Experimentally, MgSe (F-43m) has a band gap of 4.0 eV (zincblende).
Q: What does HSE06@PBE give for zinc-blende MgSe [F-43m]?
A: The theoretical lowest direct bandgap is 3.562 eV.

Q: What does DFT (PBEsol) give for the (11-20) surface of NaBiSSe [R3m] (4.1 Å film)?
A: The mean NN distance is 2.603 Å, the slab thickness between the outermost nuclei is 2.040 Å and the shortest interatomic contact is 2.519 Å.